B4-type ZnO with 25% of its cation sites occupied by Mg, columnar dopant ordering along the c axis, no applied stress or strain, modeled with a Zn36Mg12O48 cell / DFT (LDA) (remark: not checked against measurements) / a-axis length: 3.200 angstrom / cell length c: 5.128 angstrom
zinc blende AlN with Mg on 12.5% of the cation sites and Hf on 12.5% of the cation sites, stress-free, one quasi-random Al36Mg6Hf6N48 cell / DFT-PBEsol (remark: not checked against measurements) / a-axis length: 4.485 angstrom
polar o-Hf0.5Zr0.5O2 with 3.12% of the cations replaced by Zn and 1.56% of the O sites left vacant as compensation, (001) thin film under 0% biaxial strain, one quasirandom Zr16Hf15ZnO63 supercell / r2SCAN+rVV10 (remark: not checked against measurements) / a-axis length: 5.243 angstrom / lattice constant b: 5.038 angstrom / cell length c: 5.076 angstrom
rock salt-type Al0.83Sc0.17N:La (2.08% of cations), zero pressure, one Al39Sc8LaN48 SQS / DFT (LDA) (remark: not checked against measurements) / a-axis length: 4.136 angstrom
180° polarization domain wall on (10-10) in wurtzite-structure Al0.546Sc0.454N, inversion boundary IDB* with zigzag structure, one sample of random alloy disorder on 216 sites / r2SCAN+rVV10 / a-axis lattice parameter (single domain): 3.337 angstrom / c_single-domain: 4.922 angstrom
wurtzite GaN with 4.17% La on the cation sublattice, zero pressure, one Ga46La2N48 SQS / DFT (LDA) (remark: not checked against measurements) / a-axis length: 3.185 angstrom / cell length c: 5.182 angstrom
h-BN-like Zn0.67Mg0.33O with 16.7% Be substitution on the cation sublattice, layers constrained to be planar, zero pressure, one Zn24Mg16Be8O48 SQS / DFT-PBEsol (remark: not checked against measurements) / a-axis length: 3.307 angstrom / cell length c: 4.452 angstrom
periodic (111) heterostructure of alternating SrTiO3 and SrHfO3 perovskite layers, P21/c structure, 1/1 cation layers per period, no external stress, a ≤ b ≤ c in pseudocubic notation / r2SCAN+rVV10 (remark: not checked against measurements) / unit-cell dimension a: 3.979 angstrom / lattice parameter b: 3.993 angstrom / unit-cell dimension c: 3.993 angstrom / formula-unit volume: 63.44 Å^3 / mean bridging-anion bond angle between neighbouring octahedra: 164.2 deg / maximum deviation from 90° of the angles between lattice vectors: 0.2 deg
polar o-ZrO2 with 6.25% of the cations replaced by Mg and 3.12% of the O sites left vacant as compensation, (001) thin film under +2% biaxial strain, one quasirandom Zr30Mg2O62 supercell / DFT-PBEsol (remark: not checked against measurements) / a-axis length: 5.332 angstrom / lattice constant b: 5.157 angstrom / cell length c: 5.026 angstrom
zb-ZnO:Mg with Mg on 4.17% of cation sites, zero pressure, one Zn46Mg2O48 SQS / DFT-r2SCAN (remark: not checked against measurements) / a-axis length: 4.553 angstrom
wurtzite AlN with Ca on 8.33% of the cation sites and Hf on 8.33% of the cation sites, (0001) film at -1% biaxial strain, one quasi-random Al40Ca4Hf4N48 cell / DFT-PBEsol (remark: not checked against measurements) / a-axis length: 3.178 angstrom / cell length c: 5.087 angstrom
wurtzite GaN with 16.7% Er on the cation sublattice, zero pressure, one Ga40Er8N48 SQS / DFT-PBEsol (remark: not checked against measurements) / a-axis length: 3.281 angstrom / cell length c: 5.247 angstrom